Simulation summary

r²SCAN gives Ti3VMo (P21/m) (no spin) a D_calc of 6.07 g cm⁻³, a cohesive energy of 4.90 eV atom⁻¹ and a density of states at the Fermi energy of 1.112 per eV per atom.

r²SCAN gives Ni3Rh2 (Immm) a magnetic moment per atom of 0.89 μ_B/atom.

r²SCAN predicts that rhombohedral Fe2Co2Al(11-20) (R-3m, no. 166) has a specific surface energy of 2.44 J m-2.

r²SCAN predicts that a hydrogen interstitial defect (H_i) in tetragonal ScRh4Cd3 (I4/mmm, no. 139) has a binding energy (BE) of one additional H atom of 0.28 eV, a relaxation volume of one H interstitial of 3.5 Å³ and a change in total cell magnetisation on addition of one hydrogen atom of 0.00 μB.

DD-r²SCANH with spin-orbit coupling predicts that AgHg2AlSe4 (I-42m) has a theoretical E_gap of 0.93 eV.

r²SCAN predicts that OsRh36Sn23 (R3) (no spin) has a formation enthalpy of -0.29 eV atom⁻¹.

r²SCAN predicts that the (013) surface of MnPd2 (Pnma) has a workfunction of 4.63 eV.

r²SCAN gives orthorhombic Hf3Pd4As4(121) (Immm, no. 71) a specific surface energy of 0.69 J m-2.

a fit to the RPA's screening (on r²SCAN's bands) predicts that 1T-ZrS2 has a reciprocal screening length of 1.28 Å⁻¹.

r²SCAN gives the (111) surface of PrNiB4 (I4/mmm) a r²SCAN adsorption energy E_ads of molecularly adsorbed H2S of -0.65 eV.

r²SCAN+rVV10 predicts that InVO4 (Cmcm) has a magnetic moment per atom of 0.00 μ_B/atom.

r²SCAN+rVV10 gives Rb4MgBr6 (R-3c) a modulus of rigidity of 10 GPa and a Young's modulus of 25 GPa.

r²SCAN+rVV10 gives monoclinic ScSb15Br48(20-1) (Cm, no. 8) a specific surface energy of 0.14 J m-2.

GGA-PBEsol predicts that tetragonal SrRu2As2 (I4/mmm, no. 139) has a formation enthalpy of -0.67 eV atom⁻¹.

r²SCAN+rVV10 predicts that orthorhombic SrAg2SnSe4 (I222, no. 23) has a modulus of rigidity of 14 GPa and a Young's modulus of 38 GPa.

r²SCAN predicts that rhombohedral Er2Rh3Ge (R-3m, no. 166) has a V/N of 17.3 Å³ per atom.

r²SCAN+rVV10 gives tetragonal NaErS2 (I4_1/amd, no. 141) (remark: 4f moments left out) a magnetic moment per atom of 0.00 μ_B/atom.

r²SCAN gives cubic Co5O8 (F-43m, no. 216) a D_calc of 5.57 g cm⁻³, an energy relative to competing phases of 55 meV per atom, a cohesive energy of 4.75 eV atom⁻¹ and a density of states at the Fermi energy of 0.74 per eV per atom.

r²SCAN predicts that rhombohedral ZnGaAsS (R3m, no. 160) has a V/N of 21.3 Å³ per atom.

py-sc-fermi, on r²SCAN's energies and band edges predicts that orthorhombic CaTiO3 (put: acceptor, on: cation, density: 19, kelvin: 700, level: r2scan) has a log₁₀ of the hole density p (cm⁻³) at 700 K of 15.1 and an E_F − E_V at 700 K of 0.87 eV.

r²SCAN gives orthorhombic PuSi (Pnma, no. 62) a mean formation energy of a set of vacancies of 2.02 eV.

r²SCAN predicts that 6H-SiC (P63mc) has a D_calc of 3.22 g cm⁻³, an energy relative to competing phases of -300 meV per atom and a cohesive energy of 6.44 eV atom⁻¹. As measured, it has a density of 3.2 g/cm³ (α (6H)) and a cohesive energy of 6.34 eV per atom (6H).

r²SCAN gives orthorhombic Zr4AgN2 (Cmcm, no. 63) a D_calc of 7.40 g cm⁻³, an energy relative to competing phases of 32 meV per atom, a cohesive energy of 6.19 eV atom⁻¹ and a density of states at the Fermi energy of 0.35 per eV per atom.

r²SCAN gives orthorhombic La3Ni2Sn3 (Cmcm, no. 63) a D_calc of 7.34 g cm⁻³, an energy relative to competing phases of 19 meV per atom, a cohesive energy of 4.56 eV atom⁻¹ and a density of states at the Fermi energy of 0.42 per eV per atom.